Computed values

Calculations on a Zn atom (neighbours O at 1.95, 1.97 and 2.07 Å; H at 1.71 Å; nearest metal Zn at 2.94 Å; 1.71 Å from the defect) at an O vacancy holding two H (charge 0; as two H on metals; the missing O was bonded to 3 In and 1 Zn; nearest metals In at 2.1 Å, Zn at 2.1 Å, In at 2.2 Å, In at 2.6 Å and Zn at 2.9 Å) in amorphous oxide of In and Zn in the atomic ratio 1:3 with HSE06 on r²SCAN geometries (remark: such values missed their lab check; a learned potential made the glass; the sign means little, as η is near 1) yield a C_Q (e²qQ/h) of ⁶⁷Zn of -21.7 MHz and an EFG asymmetry parameter η of 0.87.
With r²SCAN+rVV10, we obtain for a C atom (bonded to H and 2 C; one of 5 alike) of intact adsorbed aniline on F-terminated m-HfO₂(1̄11) (18.3 F nm⁻²) (0.76 nm⁻² coverage) (remark: the surface is metastable, as it has a lower form; a bond of the surface opens) a C–H bond length of 1.08 Å, a C–C bond length of 1.39 Å and a vertical position with respect to the top non-H surface atom prior to adsorption of 1.4 Å.
Calculations on an O atom (bonded to 2 Ga and 1 Zn at 1.79 to 2.01 Å) in amorphous InGaZnO₄ quenched at 270 K/ps (defect-free, melt-quenched sample 2) with r²SCAN with semicore states (remark: such values missed their lab check; a learned potential made the glass; the sign means little, as η is near 1) yield a ¹⁷O quadrupolar coupling constant C_Q of 5.04 MHz.
Calculations on a surface O atom (bonded to H and Al, and to In of the adsorbate; level with the adsorbate-free surface's top heavy atom) beside intact adsorbed InMe3 on a-Al₂O₃ functionalized with OH at 7.2 groups/nm² (0.90 nm⁻² coverage) with r²SCAN ΔSCF on r²SCAN+rVV10 geometries (remark: its lab check passed, but had no case like this; one small patch, and a learned potential made the glass; the surface is metastable, as it has a lower form; at best metastable, as a reacted form is lower; a bond of the surface opens) yield an O 1s binding energy (referenced to the vacuum level of the adsorbate-free surface, calibrated to one measured line) of 536.92 eV, an O 1s BE shift from the substrate signal of 0.89 eV, a ΔBE_initial(O 1s) vs. substrate peak of 0.20 eV and a screening component of the substrate-referenced oxygen 1s binding-energy shift of 0.69 eV.